Simulation summary

With r²SCAN, we obtain for Sr2AuGe3 in Fmmm a density of 6.52 g/cm³.

Calculations on CaB4S7 in No. 31 with r²SCAN yield a hole mass (along c) of 1.4 m_e, a hole mass (along b) of 2.2 m_e and a hole mass (along a) of 2.8 m_e.

Calculations on BiMn2Te in No. 187 with r²SCAN yield a states at the Fermi level per eV per atom of its element (Mn 3d) of 0.12, a states at the Fermi level per eV per atom of its element (Bi 6s) of 0.008, a states at the Fermi level per eV per atom of its element (Bi 6p) of 0.52, a states at the Fermi level per eV per atom of its element (Te 5s) of 0.014 and a states at the Fermi level per eV per atom of its element (Te 5p) of 0.18.

Calculations on InAu2Mg3Ca2 in No. 8 with r²SCAN yield a resistivity times mean free path along worst axis of 25.1 ×10⁻¹⁶ Ω m².

Calculations on C13H11CdNO7 in No. 2 with r2SCAN+rVV10 yield a hole density of states mass of 9.0 m_e, an effective density of valence states at 300 K of 6.8e+20 per cm³ and a distance to the next valence band of 0.05 eV.

With r2SCAN+rVV10, we obtain for Sb2Se in No. 11 a field gradient Vzz (Se) of -33.6 ×10²¹ V/m² and a field gradient's asymmetry (Se) of 0.45.

Calculations on Bi2AsP in R3m with r2SCAN+rVV10 yield a plasma frequency of 1.51 eV, a rms Fermi velocity of 4.79 ×10⁵ m/s, a resistivity times mean free path of 110 ×10⁻¹⁶ Ω m², a lowest plasma frequency of 1.40 eV, a highest plasma frequency of 1.56 eV and a resistivity times mean free path along best axis of 102 ×10⁻¹⁶ Ω m².

Calculations on MnWHf in No. 74 with r²SCAN yield a formation energy of -0.12 eV/atom.